Simulation summary

Substitutional Ta on the Nb site (Ta(Nb)) in C14 NbCo2 (P63/mmc) (1 out of 12) was studied in r2SCAN+rVV10, where its electronic DOS in a window of about ±0.4 eV centered on the Fermi energy equals 1.144 states/eV per atom, its spin polarization ratio near the Fermi energy equals -19.73 %, its total spin moment per cell equals 45.42 μB and its highest spin magnetic moment among all atomic sites equals 1.804 μB.

Within GGA-PBEsol, LiIrGa2 (Fm-3m) is found to have an electronic DOS in a window of about ±0.4 eV centered on the Fermi energy of 0.408 states/eV per atom.

Within HSE12s, Sc2ZrNi4Si4 (Immm) is found to have an electronic DOS in a window of about ±0.4 eV centered on the Fermi energy of 0.375 states/eV per atom.

Neutral interstitial Ni (Ni(i)) in Y3NiAl3 (P-1) (periodic cell with 28 atoms) was studied in r2SCAN+rVV10, where its electronic DOS in a window of about ±0.4 eV centered on the Fermi energy equals 0.745 states/eV per atom.

Hf3ZrTi2Ge3 (Amm2) was studied in SG4, where its electronic DOS in a window of about ±0.4 eV centered on the Fermi energy equals 0.650 states/eV per atom.

W substituting for Hf (14-fold site) in Hf6BGe2 (P31m) (1 in 18) was studied in r2SCAN+D3(BJ)-ATM, where its electronic DOS in a window of about ±0.4 eV centered on the Fermi energy equals 0.417 states/eV per atom.

YRh2Zn4 (P42/mnm) was studied in r²SCAN, where its electronic DOS in a window of about ±0.4 eV centered on the Fermi energy equals 0.413 states/eV per atom.

Within BLYP, Ca2Ag4Al5 (Fmmm) is found to have an electronic DOS in a window of about ±0.4 eV centered on the Fermi energy of 0.333 states/eV per atom.

Substitutional As on the Ge site (As(Ge)) in SrRu2Ge2 (I4/mmm) (1 out of 10) was studied in vdW-DF3-opt2, where its electronic DOS in a window of about ±0.4 eV centered on the Fermi energy equals 0.514 states/eV per atom.

Neutral interstitial La (La(i)) in La2RhNi3Si4 (P-4m2) (periodic cell with 30 atoms) was studied in WC, where its electronic DOS in a window of about ±0.4 eV centered on the Fermi energy equals 0.496 states/eV per atom.

ordered HfAs0.5P0.5 (R3m) was studied in GGA-PBEsol, where its electronic DOS in a window of about ±0.4 eV centered on the Fermi energy equals 0.191 states/eV per atom.

The neutral N interstitial (N(i)) in Y2Pt8P (Cm) (periodic cell with 33 atoms) was studied in r²SCAN, where its electronic DOS in a window of about ±0.4 eV centered on the Fermi energy equals 0.413 states/eV per atom.